When a (0001)-oriented surface of KTaTe2 (space group P6_3/mmc) is calculated with r2SCAN+rVV10 (remark: may be polar), the γ_surf is 0.85 J m⁻². When a (061)-oriented surface of Pd3Pb3Bi4 (space group Cmcm) is calculated with DFT (r2SCAN), the γ_surf is 0.45 J m⁻². When a (111)-oriented surface of YScCu4 (space group F-43m) is calculated with DFT (r2SCAN), the γ_surf is 1.39 J m⁻². We ran r2SCAN+rVV10 on the (010) surface of Cd3Se2S (space group Cc) and found that its γ_surf is 0.52 J m⁻².